| Crystal | Symmetry | Theory | Remark | ΔE (vs. P6/mmm phase) [meV/atom] |
|---|---|---|---|---|
| cubic titanium | Fm-3m | GGA-PBE | doubtful: it includes the strain energy of another functional's geometry | 62.45 |